Computed values

the Rh vacancy on Al/Rh-terminated CsCl-type RhAl(110) (ideal cut) was studied in r2SCAN meta-GGA (remark: not checked against measurements), where its jump attempt frequency along [001] in Vineyard's harmonic transition state theory equals 21 THz and its ν_imag at the saddle point (magnitude), along [001] equals 3.1 THz. the Ru adatom on Os2Al3-structured Ru2Al3(001) with Al termination (ideal bulk truncation, energetically most favorable termination) was studied in r2SCAN meta-GGA (remark: not checked against measurements; uses lower magnetic states in which it wasn't relaxed), where its attempt frequency ν_0 from Vineyard's formula equals 1.9 THz and its saddle-point unstable-mode frequency (absolute value) equals 2.4 THz. a single ruthenium adatom on the ruthenium/silicon-terminated (110) face of CsCl-structured RuSi (ideal bulk-truncated surface) was studied in r2SCAN meta-GGA (remark: not checked against measurements; its lowest form is Ru on Si's site plus Si adatom; uses lower magnetic states in which it wasn't relaxed), where its hTST prefactor for jumps across [001] equals 0.80 THz and its absolute value of the imaginary vibrational frequency at the transition state, across [001] equals 1.4 THz. the Nb adatom on Al/Nb-terminated D022 Al3Nb(112) (ideal cut) was studied in r2SCAN meta-GGA (remark: not checked against measurements; its lowest form is Nb on Al's site plus Al adatom; a lower path may exist; uses lower magnetic states in which it wasn't relaxed), where its jump attempt frequency along [11-1] in Vineyard's harmonic transition state theory equals 5.6 THz and its ν_imag at the saddle point (magnitude), along [11-1] equals 1.8 THz. the Ni vacancy on the Ni/Si-terminated (010) surface of MnP-type NiSi (ideal bulk-truncated surface) was studied in r2SCAN meta-GGA (remark: not checked against measurements; its lowest form is Si vacancy plus Ni vacancy plus Si on Ni's site plus Ni adatom; a lower path may exist; a lower form of the defect may exist; this ideal face wouldn't be stable in equilibrium), where its jump attempt frequency along [100] in Vineyard's harmonic transition state theory equals 18 THz and its ν_imag at the saddle point (magnitude), along [100] equals 1.1 THz. an isolated surface vacancy on fcc-Cu(210) (ideal bulk-truncated surface) was studied in r2SCAN meta-GGA (remark: not checked against measurements; this ideal face wouldn't be stable in equilibrium), where its hTST prefactor for jumps across [001] equals 4.5 THz and its absolute value of the imaginary vibrational frequency at the transition state, across [001] equals 1.6 THz. Within r2SCAN meta-GGA, the Ni adatom on Al/Ni-terminated D513 Ni2Al3(11-20) (ideal bulk-truncated surface) (remark: not checked against measurements; uses lower magnetic states in which it wasn't relaxed; this ideal face wouldn't be stable in equilibrium) is found to have a jump attempt frequency along [001] in Vineyard's harmonic transition state theory of 17 THz and a ν_imag at the saddle point (magnitude), along [001] of 1.9 THz. the Rh vacancy on the Rh/Si-terminated (010) surface of MnP-type RhSi (ideal bulk-truncated surface) was studied in r2SCAN meta-GGA (remark: not checked against measurements; a lower path may exist), where its hTST prefactor for jumps across [100] equals 170 THz and its absolute value of the imaginary vibrational frequency at the transition state, across [100] equals 2.8 THz.